Computed values

| crystal | symmetry | case | method | remark | surface energy γ [J/m2] |
|---|---|---|---|---|---|
| nickel trialuminide | No. 62 | (001) surface plane, film thickness 9.6 Å | MEAM (force field) | - | 0.9 |
| Pd2Ni | Immm | (010) surface, 9.2 Å film | HISS | doubtful: it includes the strain energy of another functional's geometry | 1.2 |